First-principles data

Crystal	Symmetry	Theory	Remark	ΔHf [eV atom⁻¹]
Ba3Sc4O9	R-3m	mBEEF	doubtful: it includes the strain energy of another functional's geometry	-3.52
BiSb6As	R3m	MACE-MPA-0 (machine-learned potential)	-	0.01